| Crystal | Case | Theory | Remark | Total electron impact ionisation cross-section at 70 eV [Å²] | Total electron impact ionisation cross-section at 100 eV [Å²] | Total electron impact ionisation cross-section at 200 eV [Å²] | Total electron impact ionisation cross-section at 500 eV [Å²] | Total electron impact ionisation cross-section at 1000 eV [Å²] |
|---|---|---|---|---|---|---|---|---|
| gaseous WFCl4 | name: tetrachlorofluorotungsten | binary-encounter-Bethe (BEB) theory on Hartree-Fock orbitals with an ωB97M-V threshold | not checked against measurements; Hartree-Fock's electronic state may differ from DFT's | 16.1 | 15.8 | 12.7 | 7.53 | 4.59 |
| gaseous GaCl(NEt2) | name: chloro(diethylamido)gallium | binary-encounter-Bethe (BEB) theory on Hartree-Fock orbitals with an ωB97M-V threshold | not checked against measurements | 18.5 | 18.1 | 14.5 | 8.66 | 5.33 |
| gaseous GeMeF | name: fluoro(methyl)germanium | binary-encounter-Bethe (BEB) theory on Hartree-Fock orbitals with an ωB97M-V threshold | not checked against measurements | 7.04 | 6.90 | 5.55 | 3.31 | 2.02 |
| gaseous AsMe | name: methylarsenic | binary-encounter-Bethe (BEB) theory on Hartree-Fock orbitals with an ωB97M-V threshold | not checked against measurements | 7.34 | 6.81 | 5.05 | 2.81 | 1.67 |
| gaseous GaMe2(nBu) | name: butyldimethylgallium | binary-encounter-Bethe (BEB) theory on Hartree-Fock orbitals with an ωB97M-V threshold | not checked against measurements | 19.7 | 19.2 | 15.3 | 9.11 | 5.59 |
| gaseous cyclohexene | - | binary-encounter-Bethe (BEB) theory on Hartree-Fock orbitals with an ωB97M-V threshold | not checked against measurements | 14.6 | 14.2 | 11.2 | 6.57 | 3.97 |
| gaseous RuI(CO) | name: carbonyliodoruthenium | binary-encounter-Bethe (BEB) theory on Hartree-Fock orbitals with an ωB97M-V threshold | not checked against measurements; Hartree-Fock's electronic state may differ from DFT's; a ground state's spin is unsure | 13.0 | 12.4 | 9.72 | 5.71 | 3.47 |
| gaseous In(O)Me | name: methyloxoindium | binary-encounter-Bethe (BEB) theory on Hartree-Fock orbitals with an ωB97M-V threshold | not checked against measurements | 9.22 | 9.13 | 7.57 | 4.67 | 2.90 |
| gaseous Rh(hfac)(C2H4)2 | name: bis(ethylene)(hexafluoroacetylacetonato)rhodium | binary-encounter-Bethe (BEB) theory on Hartree-Fock orbitals with an ωB97M-V threshold | not checked against measurements; Hartree-Fock's electronic state may differ from DFT's | 29.0 | 30.0 | 26.0 | 16.5 | 10.3 |
| gaseous Hf(OMe)4(CO) | name: carbonyltetramethoxohafnium | binary-encounter-Bethe (BEB) theory on Hartree-Fock orbitals with an ωB97M-V threshold | not checked against measurements; Hartree-Fock's electronic state may differ from DFT's | 23.7 | 23.9 | 19.9 | 12.1 | 7.47 |
| gaseous SiHMe | name: hydrido(methyl)silicon | binary-encounter-Bethe (BEB) theory on Hartree-Fock orbitals with an ωB97M-V threshold | not checked against measurements | 7.28 | 6.76 | 5.02 | 2.80 | 1.66 |
| gaseous CF2I | name: difluoroiodomethyl radical | binary-encounter-Bethe (BEB) theory on Hartree-Fock orbitals with an ωB97M-V threshold | not checked against measurements | 7.89 | 7.79 | 6.39 | 3.89 | 2.40 |
| gaseous GaCl2(SMe) | name: dichloro(methanethiolato)gallium | binary-encounter-Bethe (BEB) theory on Hartree-Fock orbitals with an ωB97M-V threshold | not checked against measurements | 14.8 | 14.2 | 11.2 | 6.63 | 4.07 |
| gaseous PCl2(NHtBu) | name: (tert-butylamino)dichlorophosphine | binary-encounter-Bethe (BEB) theory on Hartree-Fock orbitals with an ωB97M-V threshold | not checked against measurements | 21.3 | 20.7 | 16.3 | 9.48 | 5.72 |
| gaseous MoHF3 | name: trifluorohydridomolybdenum | binary-encounter-Bethe (BEB) theory on Hartree-Fock orbitals with an ωB97M-V threshold | not checked against measurements; Hartree-Fock's electronic state may differ from DFT's | 6.79 | 7.22 | 6.55 | 4.30 | 2.73 |
| gaseous BMeI2 | name: diiodo(methyl)borane | binary-encounter-Bethe (BEB) theory on Hartree-Fock orbitals with an ωB97M-V threshold | not checked against measurements | 14.7 | 13.6 | 10.1 | 5.58 | 3.31 |
| gaseous AlMe2(CH2tBu) | name: dimethyl(neopentyl)aluminium | binary-encounter-Bethe (BEB) theory on Hartree-Fock orbitals with an ωB97M-V threshold | not checked against measurements | 22.4 | 21.6 | 16.9 | 9.74 | 5.86 |
| gaseous Bi(OMe)3 | name: trimethoxobismuth | binary-encounter-Bethe (BEB) theory on Hartree-Fock orbitals with an ωB97M-V threshold | not checked against measurements | 16.5 | 16.5 | 13.5 | 8.09 | 4.95 |
| gaseous SnCl3(NHMe) | name: trichloro(methylamido)tin | binary-encounter-Bethe (BEB) theory on Hartree-Fock orbitals with an ωB97M-V threshold | not checked against measurements | 16.9 | 16.3 | 12.8 | 7.36 | 4.43 |
| gaseous MoCl4(OH) | name: tetrachloro(hydroxo)molybdenum | binary-encounter-Bethe (BEB) theory on Hartree-Fock orbitals with an ωB97M-V threshold | not checked against measurements; its ionization threshold is unsure; Hartree-Fock's electronic state may differ from DFT's | 17.4 | 17.0 | 13.5 | 7.97 | 4.83 |
| gaseous Ba(OH)2 | name: dihydroxobarium | binary-encounter-Bethe (BEB) theory on Hartree-Fock orbitals with an ωB97M-V threshold | not checked against measurements; too low, as an outer core shell is left out | 8.20 | 7.99 | 6.42 | 3.82 | 2.33 |
| gaseous GaBr2 | name: gallium dibromide | binary-encounter-Bethe (BEB) theory on Hartree-Fock orbitals with an ωB97M-V threshold | not checked against measurements | 10.8 | 10.1 | 7.75 | 4.54 | 2.79 |
| gaseous MoOCl(NH2) | name: amidochlorooxomolybdenum | binary-encounter-Bethe (BEB) theory on Hartree-Fock orbitals with an ωB97M-V threshold | not checked against measurements; Hartree-Fock's electronic state may differ from DFT's; a ground state's spin is unsure | 10.8 | 10.8 | 8.81 | 5.31 | 3.25 |
| gaseous H2NCH2CH2NH2 | name: ethylenediamine | binary-encounter-Bethe (BEB) theory on Hartree-Fock orbitals with an ωB97M-V threshold | not checked against measurements | 10.4 | 10.2 | 8.24 | 4.88 | 2.97 |
| gaseous SiMe3(dmp) | name: (3-dimethylaminopropyl)trimethylsilane | binary-encounter-Bethe (BEB) theory on Hartree-Fock orbitals with an ωB97M-V threshold | not checked against measurements | 27.4 | 26.6 | 21.0 | 12.2 | 7.36 |
| gaseous SiF2(NCO) | name: difluoro(isocyanato)silicon | binary-encounter-Bethe (BEB) theory on Hartree-Fock orbitals with an ωB97M-V threshold | not checked against measurements | 7.53 | 7.90 | 6.99 | 4.48 | 2.82 |
| gaseous B(CO) | name: carbonylboron | binary-encounter-Bethe (BEB) theory on Hartree-Fock orbitals with an ωB97M-V threshold | not checked against measurements | 4.55 | 4.51 | 3.68 | 2.22 | 1.37 |
| gaseous SnF2(NH2) | name: amidodifluorotin | binary-encounter-Bethe (BEB) theory on Hartree-Fock orbitals with an ωB97M-V threshold | not checked against measurements | 7.14 | 7.31 | 6.26 | 3.92 | 2.44 |
| gaseous AsFBr | name: bromofluoroarsenic | binary-encounter-Bethe (BEB) theory on Hartree-Fock orbitals with an ωB97M-V threshold | not checked against measurements | 8.08 | 7.77 | 6.09 | 3.56 | 2.16 |
| gaseous BF(NH3) | name: amminefluoroboron | binary-encounter-Bethe (BEB) theory on Hartree-Fock orbitals with an ωB97M-V threshold | not checked against measurements | 5.87 | 5.85 | 4.84 | 2.95 | 1.82 |
| gaseous Sb(SiH3)2 | name: bis(silyl)antimony | binary-encounter-Bethe (BEB) theory on Hartree-Fock orbitals with an ωB97M-V threshold | not checked against measurements | 13.7 | 12.4 | 8.95 | 4.86 | 2.85 |
| gaseous Cu(OtBu) | name: (tert-butoxo)copper | binary-encounter-Bethe (BEB) theory on Hartree-Fock orbitals with an ωB97M-V threshold | not checked against measurements; Hartree-Fock's electronic state may differ from DFT's | 15.2 | 15.4 | 13.2 | 8.45 | 5.33 |